1. parallel bilayer of MoSi2N4 in AbBcBbA AbBcBbA stacking, 8 GPa pressure applied perpendicular to the layers, first letter is the lowest site, anion sites in capitals: rev-vdW-DF2 (remark: not checked against measurements) energy (enthalpy) relative to AbBcBbA BcCaCcB stacking 211.77 meV per unit cell, interlayer separation measured between the facing planes of atoms 2.981 angstrom